First-principles data

La-Pt-Zn compound La₂Pt₃Zn₅ (Ibam, orthorhombic) | r²SCAN | unscreened free-carrier plasma energy ħω_p 2.93 eV | unscreened plasma energy (minimum over polarisation directions) 2.45 eV | energy of the lowest-lying plasmon 13.03 eV | localized surface plasmon resonance quality factor −ε1/ε2 at 633 nm 0.47 | total solar absorptance of an opaque surface 37 % | fraction of daylight transmitted by a 10-nm-thick film 32 %
Ba-Au-Sn compound Ba₂Au₂Sn₃ (Cmcm, orthorhombic) | r²SCAN | unscreened free-carrier plasma energy ħω_p 3.04 eV | unscreened plasma energy (minimum over polarisation directions) 2.55 eV | energy of the lowest-lying plasmon 10.76 eV | total solar absorptance of an opaque surface 48 % | fraction of daylight transmitted by a 10-nm-thick film 24 % | width of the hyperbolic region 0.00 eV
silver tantalum oxide (AgTa₂O₆) (P4/mmm, tetragonal) | r²SCAN | unscreened free-carrier plasma energy ħω_p 1.52 eV | unscreened plasma energy (minimum over polarisation directions) 0.75 eV | energy of the lowest-lying plasmon 0.96 eV | width of the transparent region above the plasmon frequency 0.00 eV | total solar absorptance of an opaque surface 83 % | fraction of daylight transmitted by a 10-nm-thick film 89 %
ordered Au₂Ga₀.₅Al₀.₅ (P4/mmm, tetragonal) | r²SCAN | unscreened free-carrier plasma energy ħω_p 7.19 eV | unscreened plasma energy (minimum over polarisation directions) 6.10 eV | localized surface plasmon resonance quality factor −ε1/ε2 at 633 nm 0.62 | total solar absorptance of an opaque surface 26 % | fraction of daylight transmitted by a 10-nm-thick film 24 % | width of the hyperbolic region 0.00 eV
Rh-Pt-Cu compound RhPt₄Cu₃ (I4/mmm, tetragonal) | r²SCAN | unscreened free-carrier plasma energy ħω_p 4.52 eV | unscreened plasma energy (minimum over polarisation directions) 3.49 eV | energy of the lowest-lying plasmon 22.70 eV | localized surface plasmon resonance quality factor −ε1/ε2 at 633 nm 0.69 | total solar absorptance of an opaque surface 26 % | fraction of daylight transmitted by a 10-nm-thick film 17 %
Mg-Pd-Au compound MgPd₃Au₁₂ (P4/mmm, tetragonal) | r²SCAN | unscreened free-carrier plasma energy ħω_p 6.45 eV | unscreened plasma energy (minimum over polarisation directions) 6.32 eV | localized surface plasmon resonance quality factor −ε1/ε2 at 633 nm 0.76 | total solar absorptance of an opaque surface 29 % | fraction of daylight transmitted by a 10-nm-thick film 36 % | width of the hyperbolic region 0.00 eV
lanthanum titanium iridium silicide (La₂TiIr₄Si₃) (P4̄m2, tetragonal) | r²SCAN | unscreened free-carrier plasma energy ħω_p 2.92 eV | unscreened plasma energy (minimum over polarisation directions) 1.86 eV | energy of the lowest-lying plasmon 16.26 eV | total solar absorptance of an opaque surface 51 % | fraction of daylight transmitted by a 10-nm-thick film 26 % | width of the hyperbolic region 0.00 eV
Y-Rh-Pt-In compound Y₂RhPtIn₄ (Amm2, orthorhombic) | r²SCAN | unscreened free-carrier plasma energy ħω_p 4.08 eV | unscreened plasma energy (minimum over polarisation directions) 3.83 eV | energy of the lowest-lying plasmon 12.58 eV | localized surface plasmon resonance quality factor −ε1/ε2 at 633 nm 0.04 | total solar absorptance of an opaque surface 44 % | fraction of daylight transmitted by a 10-nm-thick film 27 %
La-Cu-Sn compound LaCuSn₂ (Cmcm, orthorhombic) | r²SCAN | unscreened free-carrier plasma energy ħω_p 3.09 eV | unscreened plasma energy (minimum over polarisation directions) 2.11 eV | energy of the lowest-lying plasmon 13.04 eV | localized surface plasmon resonance quality factor −ε1/ε2 at 633 nm 0.10 | total solar absorptance of an opaque surface 41 % | fraction of daylight transmitted by a 10-nm-thick film 24 %
Ti-Pt-Al compound Ti₆Pt₇Al₁₆ (Fm3̄m, cubic) | r²SCAN | unscreened free-carrier plasma energy ħω_p 2.67 eV | total solar absorptance of an opaque surface 47 % | fraction of daylight transmitted by a 10-nm-thick film 20 % | mean interband ε″ (800–2500 nm) 28
ordered LaGe₀.₅Si₁.₅ (Fmmm, orthorhombic) | r²SCAN | unscreened free-carrier plasma energy ħω_p 5.18 eV | unscreened plasma energy (minimum over polarisation directions) 3.51 eV | energy of the lowest-lying plasmon 13.87 eV | localized surface plasmon resonance quality factor −ε1/ε2 at 633 nm 0.76 | total solar absorptance of an opaque surface 34 % | fraction of daylight transmitted by a 10-nm-thick film 31 %
Pt₂Te₄Cl (R3̄m, rhombohedral) | r2SCAN+rVV10 | unscreened free-carrier plasma energy ħω_p 3.18 eV | unscreened plasma energy (minimum over polarisation directions) 2.34 eV | energy of the lowest-lying plasmon 19.37 eV | total solar absorptance of an opaque surface 45 % | fraction of daylight transmitted by a 10-nm-thick film 17 % | width of the hyperbolic region 0.00 eV
Zr-Mn-Ag compound Zr₃Mn₂Ag (P4/mmm, tetragonal) | r²SCAN | unscreened free-carrier plasma energy ħω_p 4.70 eV | unscreened plasma energy (minimum over polarisation directions) 4.20 eV | energy of the lowest-lying plasmon 13.97 eV | localized surface plasmon resonance quality factor −ε1/ε2 at 633 nm 0.29 | total solar absorptance of an opaque surface 40 % | fraction of daylight transmitted by a 10-nm-thick film 27 %
Sc-Pd-Sn compound ScPd₄Sn (C2/m, monoclinic) | r²SCAN | unscreened free-carrier plasma energy ħω_p 4.95 eV | unscreened plasma energy (minimum over polarisation directions) 4.41 eV | total solar absorptance of an opaque surface 43 % | fraction of daylight transmitted by a 10-nm-thick film 33 % | width of the hyperbolic region 0.00 eV | mean interband ε″ (800–2500 nm) 28
Sr-Ga-Bi compound Sr₄GaBi₄ (P4₂/nmc, tetragonal) | r2SCAN+rVV10 | unscreened free-carrier plasma energy ħω_p 1.84 eV | unscreened plasma energy (minimum over polarisation directions) 1.76 eV | energy of the lowest-lying plasmon 11.93 eV | total solar absorptance of an opaque surface 67 % | fraction of daylight transmitted by a 10-nm-thick film 41 % | width of the hyperbolic region 0.00 eV
Sr-Pt-Al compound SrPt₃Al₉ (R32, rhombohedral) | r²SCAN | unscreened free-carrier plasma energy ħω_p 3.32 eV | unscreened plasma energy (minimum over polarisation directions) 2.27 eV | energy of the lowest-lying plasmon 15.78 eV | total solar absorptance of an opaque surface 51 % | fraction of daylight transmitted by a 10-nm-thick film 28 % | width of the hyperbolic region 0.00 eV
Y-Cu-Au-Al compound Y₂CuAuAl₆ (P4mm, tetragonal) | r²SCAN | unscreened free-carrier plasma energy ħω_p 4.28 eV | unscreened plasma energy (minimum over polarisation directions) 3.40 eV | energy of the lowest-lying plasmon 14.12 eV | localized surface plasmon resonance quality factor −ε1/ε2 at 633 nm 0.01 | total solar absorptance of an opaque surface 40 % | fraction of daylight transmitted by a 10-nm-thick film 17 %
ordered In₀.₂₅Ga₀.₅Al₀.₂₅ (P4/mmm, tetragonal) | r²SCAN | unscreened free-carrier plasma energy ħω_p 10.74 eV | unscreened plasma energy (minimum over polarisation directions) 10.34 eV | energy of the lowest-lying plasmon 13.08 eV | localized surface plasmon resonance quality factor −ε1/ε2 at 633 nm 3.1 | total solar absorptance of an opaque surface 8 % | fraction of daylight transmitted by a 10-nm-thick film 9 %
La-Zn compound LaZn₂ (P6/mmm, hexagonal) | r²SCAN | unscreened free-carrier plasma energy ħω_p 4.32 eV | unscreened plasma energy (minimum over polarisation directions) 4.12 eV | energy of the lowest-lying plasmon 12.25 eV | localized surface plasmon resonance quality factor −ε1/ε2 at 633 nm 0.43 | total solar absorptance of an opaque surface 37 % | fraction of daylight transmitted by a 10-nm-thick film 27 %
Nb-Rh-Zn compound Nb₂RhZn (Pmmm, orthorhombic) | r²SCAN | unscreened free-carrier plasma energy ħω_p 6.02 eV | unscreened plasma energy (minimum over polarisation directions) 5.96 eV | energy of the lowest-lying plasmon 14.82 eV | localized surface plasmon resonance quality factor −ε1/ε2 at 633 nm 0.21 | total solar absorptance of an opaque surface 36 % | fraction of daylight transmitted by a 10-nm-thick film 20 %
TaFe3 (Fm-3m) | r²SCAN | unscreened free-carrier plasma energy ħω_p 5.39 eV | energy of the lowest-lying plasmon 11.41 eV | total solar absorptance of an opaque surface 42 % | fraction of daylight transmitted by a 10-nm-thick film 19 % | mean interband ε″ (800–2500 nm) 27
Sr₂Ru₂Ge₂C (C2/m, monoclinic) | r²SCAN | unscreened free-carrier plasma energy ħω_p 3.44 eV | unscreened plasma energy (minimum over polarisation directions) 2.17 eV | energy of the lowest-lying plasmon 13.01 eV | total solar absorptance of an opaque surface 54 % | fraction of daylight transmitted by a 10-nm-thick film 34 % | width of the hyperbolic region 0.00 eV
palladium telluride (Pd₃Te₂) (R32, rhombohedral) | r²SCAN | unscreened free-carrier plasma energy ħω_p 3.73 eV | energy of the lowest-lying plasmon 15.58 eV | localized surface plasmon resonance quality factor −ε1/ε2 at 633 nm 0.25 | total solar absorptance of an opaque surface 41 % | fraction of daylight transmitted by a 10-nm-thick film 29 % | width of the hyperbolic region 0.00 eV
La3Mg3Pt2Cu (P-62m) | r²SCAN | unscreened free-carrier plasma energy ħω_p 3.44 eV | unscreened plasma energy (minimum over polarisation directions) 2.90 eV | energy of the lowest-lying plasmon 11.72 eV | localized surface plasmon resonance quality factor −ε1/ε2 at 633 nm 0.52 | total solar absorptance of an opaque surface 37 % | fraction of daylight transmitted by a 10-nm-thick film 32 %